Calculated properties

When magnesium germanium nitride [I4̄2d, #122] is calculated with r²SCAN, the longitudinal piezoelectric e constant maximised over direction is 0.71 C/m2, the largest longitudinal piezoelectric charge coefficient is 2.8 pC/N, the highest shear-mode piezoelectric charge coefficient is 8.1 pC/N, the absolute value of the hydrostatic piezoelectric modulus dh is 0.0 pC/N, the largest longitudinal open-circuit electric field per unit uniaxial stress is 35.1 mV m/N and the highest thickness coupling coefficient k_t² is 1.9 %.
When CaBiO3 [R3] (at 600 K) is calculated with r²SCAN, the phonon frequency at 50% of cumulative κ_lat (grain size 100 nm) is 52 cm^-1 and the phonon frequency at 90% of cumulative κ_lat (grain size 100 nm) is 181 cm^-1.